{"formula": "SiCl adsorbed on Si-terminated Mo3Si(110) precovered with 8.9 C per nm²", "case": "1.35 nm² cell", "xc": "RPBE//rev-vdW-DF2", "remark": "the same calculation in rev-vdW-DF2 missed its lab check on clean surfaces; the surface itself rearranges; the layer rearranges into a higher form than its reference, and a lower one may exist; may include a further rebuilding of the surface", "ΔE_form with SiH4, HCl and H2 gases as the energy reference [eV]": -0.38}
{"formula": "Ge(100)-(2×1), with one H on each dimer atom", "case": "C atom (in C6H18N3Ti; bonded to 3 H and N; one of 6 alike) of the adsorbed product of the step Ge-H* + Ti(NMe2)4 → Ge-Ti(NMe2)3* + HNMe2, coverage 0.78 per nm²", "xc": "r2SCAN+rVV10", "remark": "the product may have lower forms", "d_min(C–H) [Å]": 1.09, "largest bond length d(C–H) [Å]": 1.10, "d(C–N) [Å]": 1.44, "height above the topmost non-hydrogen atom of the adsorbate-free surface [Å]": 4.8}
{"formula": "monoclinic BiSbTe3", "sg": "P2/m, #10", "case": "Sb-site Gd (GdSb), ordered structure, atoms exchanged with the bulk elements", "xc": "DFT-HSE06", "remark": "an unsure finite-size correction; the guest's 4f shell is frozen; not checked against measurements", "E_form (E_F at midgap) [eV]": -3.70, "stable charge state q at midgap E_F [e]": 0.00, "E_form at the VBM (q = 0) [eV]": -3.70}
{"formula": "ZnO (wurtzite), Cd content 8.33% of cation sites", "case": "(0001) film, equibiaxial strain 0%, one SQS realization (Zn44Cd4O48), single polarization domain", "xc": "r2SCAN+rVV10", "remark": "not checked against measurements", "elastic modulus C11 [GPa]": 202, "elastic modulus C12 [GPa]": 131, "elastic modulus C13 [GPa]": 117, "elastic modulus C33 [GPa]": 209, "elastic modulus C44 [GPa]": 34}
{"formula": "ScAl7N8", "sg": "Cm", "case": "interstitial Si, an ordered alloy, in the growth that favours it most, with chemical potentials relative to the elements of 0 eV for Si", "xc": "r2SCAN with HSE06 band edges", "remark": "a lower state may be missing; not checked against measurements", "E_form at the VBM (q = 0) [eV]": 7.60}
{"formula": "reaction AlH3(N(CH3)3)* → AlH3* + N(CH3)3* on Al-terminated Al3Ta(110) precovered with 7.2 Cl per nm²", "case": "1.4 nm² surface supercell", "xc": "harmonic transition-state theory on r2SCAN+rVV10//rev-vdW-DF2", "remark": "the same calculation in rev-vdW-DF2 missed its lab check on clean surfaces' barriers; the layer has a lower arrangement that the search missed; the surface itself rearranges; may include a further rebuilding of the surface; may be too fast, as any rise to the separated fragments isn't counted; further bonds break past the saddle", "log10 γ (reaction probability per gas-phase collision with the surface, no blocking by the layer, 300 °C)": -0.6}
{"formula": "a shorted capacitor of wurtzite ZnO (0001) between N-ended TiN(111) electrodes", "case": "8 cation planes thick, rock-salt TiN strained to fit the film, single domain, planes counted from the interface that the polarization points away from", "xc": "r2SCAN+rVV10", "remark": "not checked against measurements; an electrode reconstructed; an interface reacted", "mean net Bader charge on the cations of cation layer 1 [e]": 1.26, "mean net Bader charge on the cations of cation layer 2 [e]": 1.26, "mean net Bader charge on the cations of cation layer 3 [e]": 1.27, "mean net Bader charge on the cations of cation layer 4 [e]": 1.27, "mean net Bader charge on the cations of cation layer 5 [e]": 1.27, "mean net Bader charge on the cations of cation layer 6 [e]": 1.27}
{"formula": "6-atom Sn nanocluster on β-Si3N4(10-10) whose surface holds 4.5 NH2 and 4.5 NH per nm²", "case": "most stable configuration found, no reaction with the surface", "xc": "r2SCAN+rVV10", "remark": "this method missed its lab check; may include a change of the surface itself", "energy per atom to break the cluster up completely into isolated adatoms on the surface [eV]": 1.43, "energy to remove one atom from the cluster as an isolated adatom [eV]": 1.81}
{"formula": "conversion of NH2OH and SiH2(OH)(SiH3) to SiH2(OH)(ONH2) and SiH4 in an aqueous medium", "case": "non-ionized species at 1 mol·L⁻¹ in pure water, solvent not modeled explicitly", "xc": "PBE0-D3(BJ)/SMD//B3LYP-D4", "remark": "checked against only a few measurements", "ΔG at 25 °C [kJ mol⁻¹]": -86.2}
{"formula": "breaking of the Y-O bond in a cluster model of Y2O3, Y(OH)2(H2O)-OY(OH)2(H2O), by aqueous H2O2 along a pathway that preserves the latter's O-O bond", "case": "3 added explicit waters, c(etchant) = 1 mol/L, via initial addition of the new group to the metal", "xc": "ωB97M-V/SMD//B3LYP-D4", "remark": "this method missed its lab check; includes the metal's uptake of water; the metal may hold too few waters; forms with a further bridge, which can be much lower, were left out", "electronic energy of the Y–O bond-forming first transition state with respect to the separated reactants [kJ mol⁻¹]": -137.9, "electronic energy change from separated reactants to the intermediate in which the metal has gained a ligand other than water and the bond is still intact [kJ mol⁻¹]": -172.9, "ΔE_elec of the Y–O bond-breaking transition state TS2 vs. separated reactants [kJ mol⁻¹]": -134.0, "electronic energy ΔE of the product complex referenced to the free reactants [kJ mol⁻¹]": -142.4}
{"formula": "gaseous S(OEt)2", "case": "name: diethoxosulfur", "xc": "r2SCAN-D4//ωB97X-D3(BJ)", "remark": "not checked against measurements", "vertical ionization energy [eV]": 8.23, "AIE [eV]": 7.65, "electron affinity E(optimized neutral) − E(optimized anion) [eV]": 0.40, "anion VDE [eV]": 2.34}
{"formula": "fluorinated m-ZrO2(-111), F areal density 18.0 × 10¹⁴ cm⁻²", "case": "reaction Zr* + F* + CH3OH(g) → Zr(OCH3)* + HF(g) at a top Zr atom (originally bonded to 6 F; already out on the surface, 6.4 Å from its lattice site), rebuilt surface, 1.33 nm² simulation cell", "xc": "r2SCAN+rVV10", "remark": "not checked against measurements; includes a rearrangement of the surface; the surface has many rebuilt forms, and lower ones may exist; the surface is metastable, as it has a lower form", "reaction energy of the ligand's uptake [eV]": 0.01}
{"formula": "h-BN", "sg": "P63/mmc", "case": "Al on B's site next to N on B's site, at the measured lattice, charge +1, spin 1/2, about C1 symmetry, nucleus: N with 1 N at 1.40 Å and 2 B at 1.47 to 1.52 Å, 1.4 Å from the atom with the most spin", "xc": "DFT-HSE06", "smallest-magnitude principal value of the ¹⁴N hyperfine tensor [MHz]": -4.80, "intermediate-magnitude principal value of the ¹⁴N hyperfine tensor [MHz]": -5.25, "largest-magnitude principal value of the ¹⁴N hyperfine tensor [MHz]": 11.6, "part of the ¹⁴N hyperfine constant a_iso due to core-electron spin polarization [MHz]": -4.45}
{"formula": "OH-covered monoclinic HfO2(-111) (2.3 terminal OH nm⁻², 2.3 bridging OH nm⁻²)", "case": "band of the bend of OH bonded to Mo (mixed with the Hf-O stretch of O bonded to Hf and Mo; one mode per cell) at the reacting site after the step O-MoO2Cl* + H2O → O-MoO2(OH)* + HCl (earlier: MoO2Cl2 binds at O-H and loses Cl as HCl), 1.3 nm² supercell", "xc": "rev-vdW-DF2", "remark": "such values missed their lab check in r2SCAN+rVV10; the product may have lower forms", "harm. freq. [cm⁻¹]": 553}
{"formula": "aluminum nitride", "case": "B-vacancy pair (BAl–VAl), charge -1, C1 symmetry, atom: the defect's B, with 4 N as neighbours", "xc": "DFT-r2SCAN", "Einstein frequency along the stiffest axis (all other atoms fixed) [cm⁻¹]": 704, "second-highest vibrational wavenumber from the single-atom partial Hessian (all other atoms frozen) [cm⁻¹]": 624, "lowest principal Einstein frequency of the atom with the rest of the lattice held fixed [cm⁻¹]": 556}
{"formula": "amorphous gallium zinc oxide with an atomic Ga:Zn ratio of 2:1", "case": "O atom (bonded to 3 Ga; 2.88 Å from the defect) at an O vacancy (charge 0; the missing O was bonded to 2 Ga and 1 Zn; nearest metals Ga at 1.4 Å, Ga at 1.6 Å, Zn at 2.4 Å, Ga at 3.1 Å and Ga at 3.3 Å)", "xc": "DFT-r2SCAN", "remark": "such values missed their lab check; a learned potential made the glass", "C_Q (e²qQ/h) of ¹⁷O [MHz]": 6.11, "EFG tensor asymmetry": 0.28}
{"formula": "a-SiO2 surface, OH coverage 4.1 nm⁻²", "case": "reaction O-H* + O-Mn(iPr-amd)* → (O)2Mn* + HiPr-amd (later ligand exchange; following O-H* + Mn(iPr-amd)2 → O-Mn(iPr-amd)* + HiPr-amd; the grafted Mn is bonded to one O and one OH of the surface; iPr-amd = N,N'-diisopropylacetamidinato), surface cell area 1.45 nm²", "xc": "transition-state theory on r2SCAN+rVV10", "remark": "this method missed its lab check on barriers; a second program differs on some of this step's energies; one patch of a glass that a learned potential made; the products lie above the transition state", "decadic logarithm of the kinetic constant for passing over the barrier, k in s⁻¹, at 100 °C": 11.8, "decadic logarithm of the kinetic constant for passing over the barrier, k in s⁻¹, at 200 °C": 11.9, "decadic logarithm of the kinetic constant for passing over the barrier, k in s⁻¹, at 300 °C": 12.1, "decadic logarithm of the kinetic constant for passing over the barrier, k in s⁻¹, at 400 °C": 12.1}
{"formula": "Dy2O3", "sg": "Ia-3", "case": "Sr on Dy's site, on the 8a site with 6 O neighbours at a mean 2.28 Å, in the growth that favours it most, with chemical potentials relative to the elements of -4.89 eV for Sr and -7.83 eV for Dy", "xc": "r2SCAN with HSE06 band edges", "remark": "the guest's 4f shell is frozen; not checked against measurements", "E_form at the VBM (q = +1) [eV]": 1.27, "E_form at the VBM (q = -1) [eV]": 2.65, "E_form (E_F at midgap) [eV]": -0.08}
{"formula": "a-Al2O3-coated a-In3GaZn2O8", "case": "O atom (bonded to 2 Ga at 1.81 to 1.86 Å and 1 Zn at 1.96 Å; 4.5 Å from the defect's centre; 2.3 Å into the amorphous In3GaZn2O8 from the interface) at an O vacancy with added NH (charge 0; 1.1 Å into the amorphous In3GaZn2O8 from the interface) in a stack", "xc": "r2SCAN ΔSCF on HSE06 geometries", "remark": "atoms' shifts narrowly missed their lab check; one small model of the interface", "O 1s binding energy shift relative to the average inside the defect-free amorphous In3GaZn2O8 [eV]": 0.37}
{"formula": "gas-phase reaction MoH2Cp2 + SiH(NH2)3 → MoH3Cp + Si(NH2)3(cyclo[CHCHCHCHCH])", "case": "second reactant: a molecular model of a hydride on nitride; surface modeled: silicon nitride", "xc": "ωB97M-V//ωB97X-D3(BJ)", "remark": "not checked against measurements; the saddle lies below the separated products; another of the model's groups binds in the highest saddle, which may lie too low", "enthalpy barrier at 298 K with respect to the free reactants on the triplet potential energy surface [kJ mol⁻¹]": 264.6}
{"formula": "HCl adsorbed on Si-terminated IrSi(011) (axes b < a < c) precovered with 5.1 OH per nm²", "case": "1.57 nm² surface supercell", "xc": "rev-vdW-DF2", "total net Bader charge summed over the adsorbate atoms [e]": -0.03, "adsorption-induced work function change [eV]": 0.27, "maximum harmonic vibrational wavenumber of the adsorbate [cm⁻¹]": 2128}
{"formula": "polar orthorhombic ZrO2 (space group Pca2_1) with 3.12% of the cations replaced by Y and 1.56% of the anions replaced by Cl", "case": "σ = 0, Zr31YO63Cl SQS (one configuration), monodomain, direction 1 = longest axis, direction 3 = +P defined from the fluorite structure", "xc": "DFT-r2SCAN", "remark": "not checked against measurements", "piezoelectric tensor element e33 [C m⁻²]": -1.54, "piezoelectric tensor element e31 [C m⁻²]": -2.00, "piezoelectric tensor element e32 [C m⁻²]": -1.92, "piezoelectric tensor element e15 [C m⁻²]": -0.33, "piezoelectric tensor element e24 [C m⁻²]": 0.68}
{"formula": "tetragonal Ru2Al3", "sg": "I4/mmm, #139", "case": "B at an interstitial site (B_i), ground-state configuration, B adjacent to 2 Al and 4 Ru, for B2H6 reacting to give dissolved B and free H2", "xc": "r2SCAN+rVV10 on rescaled r2SCAN geometries", "remark": "not checked against measurements", "heat of solution without zero-point correction [eV]": 1.05, "solution energy with zero-point vibrational energy (ZPVE) evaluated at the r2SCAN level [eV]": 0.74}
{"formula": "aqueous cleavage of the Si-O bond of SiF-O at a corner of the prism Si6O9, on the edge between its two triangles, whose other corners bear H (a cluster model of SiO2) by HF2⁻", "case": "associative attack at 1 molar etchant, with 3 more water molecules included explicitly", "xc": "r2SCAN-D4/SMD//B3LYP-D4", "remark": "this method missed its lab check", "ΔG‡ at 25 °C (maximum rise in G from the reactants or any prior minimum) [kJ mol⁻¹]": 35.7, "per-bond log10 TST rate (rate in s⁻¹) for 1 M etchant at T = 25 °C": 6.5}
{"formula": "the reaction Hf(CH3O)(MeCp)2(CH3)* + H* → Hf(MeCp)2(CH3)* + CH3OH* on Hf/N-terminated HfN(100)", "xc": "rev-vdW-DF2", "remark": "this method missed its lab check; the barrier may be far too high, as the path may not begin at the reactant's lowest pose", "ΔE‡ from the separately adsorbed reactants [eV]": 2.64}
{"formula": "gaseous Mo(PH2)Cl3", "xc": "ωB97M-V//ωB97X-D3(BJ)", "ground-state spin multiplicity (2S+1)": 3}
{"formula": "amorphous In-Ga-Zn oxide (In:Ga:Zn = 1:2:1)", "case": "O atom (bonded to 1 In, 2 Ga and 1 Zn; 3.65 Å from the defect) at interstitial H (charge +1; as a hydroxyl; nearest metals Ga at 2.5 Å, Ga at 2.5 Å, Zn at 2.9 Å, In at 3.0 Å and In at 3.9 Å)", "xc": "DFT-r2SCAN", "remark": "not checked against measurements; a learned potential made the glass; without the cell's charged background, about 0.2 eV higher per unit of positive charge; with the core hole its sign may differ", "initial-state chemical shift of the O 1s binding energy from its mean in the defect-free film [eV]": 0.08, "initial-state O 1s core-level binding energy shift relative to the same atom in the defect-free structure [eV]": 0.18}
{"formula": "C on Si's site with added H near the interface of nitrided SiO2 on 4H-SiC(11-20)", "case": "Δz = 0.9 Å into 4H-SiC from interface 1", "xc": "DFT-HSE06", "remark": "one site in one model; the passivant doesn't stay bonded at the defect", "total spin moment in charge state +1 [Bohr magnetons]": 0.00}
{"formula": "Sn substituting for Al at the (112)[1-10] symmetric tilt grain boundary in θ-CuAl2", "case": "substituting on the most compressed Al site, one solute atom per 0.83 nm²", "xc": "DFT-r2SCAN", "remark": "not checked against measurements", "solute segregation energy, referenced to a substitutional site in bulk CuAl2 (negative values favour segregation) [eV]": 0.51}
{"formula": "2H-WSe2 (P63/mmc) with Os on 4.17% of the W sites (6.7×10²⁰ cm⁻³)", "case": "bulk layered crystal, periodic array of neutral dopants, at the undoped r2SCAN+rVV10 lattice, site symmetry mm2, no spin-orbit coupling", "xc": "HSE06 on r2SCAN+rVV10 geometries", "remark": "not checked against measurements", "energy of the electron valley a fraction 0.25 from K toward H, referenced to the CBM, undoped host [eV]": 0.256, "change upon doping in the energy offset from the CBM of the conduction valley at fractional position 0.25 on the path from K to H [eV]": 0.032, "E_v − E_v,K (undoped host) [eV]": 0.190, "change on doping of the energy by which the K valence valley sits below E_V [eV]": -0.028}
{"formula": "cubic ScAl", "sg": "Pm-3m, #221", "case": "free-standing 1.91 nm thick (110) film, 8-layer slab", "xc": "RPBE on rescaled r2SCAN geometries", "density of states at the Fermi level [states/(eV atom)]": 0.569}
{"formula": "cubic gold", "sg": "Fm-3m, #225", "case": "vacancy-mediated W diffusion, substitutional on the Au site, paired with V_Au", "xc": "optB86b-vdW on r2SCAN geometries", "magnetic moment of the tungsten atom in the minimum-energy configuration [Bohr magnetons]": 0}